Calculated properties

cubic yttrium sesquioxide, Pb_Y, site 8a, first coordination shell 6 × O, average site–O distance 2.28 Å / G0W0@r²SCAN + r²SCAN relaxation energies (remark: spin-orbit coupling matters here, and is left out; a charge may not be stable; the carriers may be the host's own; the host's gap may be too narrow; not converged with the cell's size; not checked against measurements) / E(-2/-1) - E_VBM 5.80 eV / E(-3/-2) - E_VBM 5.90 eV
θ-CuAl2 (112)[1-10] symmetric tilt grain boundary containing interstitial H, Γ = 1/0.83 atoms/nm² / RPBE (remark: not checked against measurements; the fracture surfaces are metastable) / Rice-Wang change in work of separation per solute atom, solute at its most stable site on either fracture surface (negative if embrittling) -0.72 eV
WCl6 adsorbed on Si-terminated tetragonal WSi2(112) / detailed balance with unit sticking on rev-vdW-DF2 (remark: this method missed its lab check on binding energies; some starts fell apart, so it may be short-lived) / log10 of the desorption rate constant in s⁻¹ at 200 °C -7.6 / log10 of the desorption rate constant in s⁻¹ at 300 °C -3.6 / log10 of the desorption rate constant in s⁻¹ at 400 °C -0.8
MoO2Br2 adsorbed on Si-terminated hexagonal MoSi2(10-11) / detailed balance with unit sticking on optB88-vdW//rev-vdW-DF2 (remark: the same calculation in rev-vdW-DF2 missed its lab check on binding energies) / log10 of the desorption rate constant in s⁻¹ at 200 °C -17.2 / log10 of the desorption rate constant in s⁻¹ at 300 °C -11.0 / log10 of the desorption rate constant in s⁻¹ at 400 °C -6.7
perovskite modification of SrTiO3, (110) film coherently strained to SrRuO3, space group Cc / r²SCAN+rVV10 (remark: not checked against measurements; its symmetry isn't settled) / effective number of nearest neighbors around Ti 5.9 / maximum displacement d_max of Ti from its ideal site 0.07 Å / maximum displacement d_max of O from its ideal site 0.11 Å
elemental ruthenium [P63/mmc, no. 194], P randomly substituted for Ru, mean over directions with stationary atoms, 12.0 defects for every 100 sites of the host lattice / PBEsol + Kubo-Greenwood (remark: not checked against measurements) / residual electrical resistivity 81.8 μΩ cm / ρ_res/c (c = defect concentration) 6.8 μΩ cm per % of sites
bare, unpassivated (110) RuAl, C atom (bonded to 3 H and Pt) of intact adsorbed Pt(MeCp)Me3, adsorption density 1.00 nm⁻² / r²SCAN+rVV10 (remark: partly dissociated, with a bond stretched by over 18%; at best metastable, as a reacted form is lower) / d(C–H) 1.09 Å / d(C–Pt) 2.11 Å / vertical position with respect to the top non-H surface atom prior to adsorption 3.5 Å
amorphous 3:1:1 indium-gallium-zinc oxide, Ga atom (bonded to 4 O; 3.07 Å from the defect) at interstitial H (charge -1; as H on metal; nearest metals Ga at 1.6 Å, Ga at 2.1 Å, Ga at 3.1 Å, In at 3.2 Å and In at 3.2 Å) / r²SCAN (remark: such values missed their lab check; a learned potential made the glass; usually not the lowest form at this charge) / nuclear quadrupole coupling constant C_Q of ⁷¹Ga -26.0 MHz / electric field gradient asymmetry parameter 0.63
monoclinic P21/c Hf0.5Zr0.5O2 with 12.5% cation-site Ga doping and 3.12% of O sites vacant for charge compensation, lattice-matched to the polar phase's (111) plane under -2% biaxial strain, own minimum-energy orientation, cation disorder from a single Hf14Zr14Ga4O62 SQS / r²SCAN+rVV10 (remark: the monoclinic phase is strongly distorted) / mean BEC of Ga 3.47 e / mean BEC of Hf 5.12 e / mean BEC of Zr 5.19 e / mean BEC of O -2.55 e
diamond cubic Si [Fd-3m], Tl on Si's site, charge 0, spin 1/2, about C3v symmetry, nucleus: Si with 4 Si at 2.33 to 2.36 Å, 2.33 Å from the atom with the most spin, mean of 3 alike / PBEsol on HSE06 geometries (remark: probably depends on the cell's size; the isotropic part lacks core polarization) / A_iso(²⁹Si) 1.52 MHz / ²⁹Si dipolar hyperfine coupling T (A∥ = a_iso + 2T) -2.08 MHz
amorphous In-Ga-Zn oxide (In:Ga:Zn = 4:2:3), Ga atom (bonded to 4 O; 2.92 Å from the defect) at interstitial H (charge -1; as a hydroxyl; nearest metals Ga at 2.4 Å, Zn at 2.5 Å, Ga at 2.8 Å, Ga at 2.9 Å and In at 3.0 Å) / LAK on r²SCAN geometries (remark: such values missed their lab check; a learned potential made the glass; it may ionize in a larger cell; metals trap two of the electrons, and in HSE06 such forms are almost never as stable as charge +1; includes a lasting rearrangement of the glass; the sign means little, as η is near 1) / nuclear quadrupole coupling constant C_Q of ⁷¹Ga 10.0 MHz
isolated system of one neutral antimony atom and one neutral xenon atom, lowest electronic state found, relative to the separated-atom limit / scalar-relativistic ωB97M-V (remark: not checked against measurements) / potential energy of interaction with the atoms 1.4 Å apart 72.50 eV / potential energy of interaction with the atoms 1.5 Å apart 51.53 eV / potential energy of interaction with the atoms 1.6 Å apart 36.69 eV / potential energy of interaction with the atoms 1.8 Å apart 18.54 eV / potential energy of interaction with the atoms 2 Å apart 9.375 eV / potential energy of interaction with the atoms 2.2 Å apart 4.852 eV
loss of NH2 from gas-phase P(NH2)2⁺ to form P(NH2)⁺ / ωB97M-V//ωB97X-D3(BJ) (remark: not checked against measurements) / dissociation energy (T = 0 K) 4.83 eV
amorphous gallium-zinc oxide (1:5 Ga:Zn), Zn atom (bonded to 4 O; 2.74 Å from the defect) at an O vacancy (charge +2; the missing O was bonded to 1 Ga and 2 Zn; nearest metals Zn at 2.3 Å, Zn at 2.6 Å, Zn at 2.7 Å, Zn at 2.7 Å and Ga at 3.1 Å) / HSE06 on r²SCAN geometries (remark: such values missed their lab check; a learned potential made the glass; includes a lasting rearrangement of the glass) / C_Q(⁶⁷Zn) 16.8 MHz
diamond-cubic germanium [Fd-3m, no. 227], Si_Ge-As_Ge, at the measured lattice, charge +1, atom: Ge with 3 Ge at 2.45 to 2.46 Å and 1 As at 2.50 Å, 2.5 Å from the defect / HSE06 ΔSCF on r²SCAN geometries (remark: such values missed their lab check; one k-point can split like atoms by about 0.3 eV) / Ge 2p core-level shift relative to the perfect crystal 0.58 eV
amorphous-phase Ga2O3, O atom (bonded to 3 Ga; 2.38 Å from the defect) at interstitial H (charge -1; as H on metal; nearest metals Ga at 1.5 Å, Ga at 2.9 Å, Ga at 2.9 Å, Ga at 3.0 Å and Ga at 3.0 Å) / r²SCAN (remark: such values missed their lab check; a learned potential made the glass; usually not the lowest form at this charge; includes a lasting rearrangement of the glass) / ¹⁷O quadrupole coupling constant (C_Q) 6.45 MHz / electric field gradient asymmetry parameter 0.42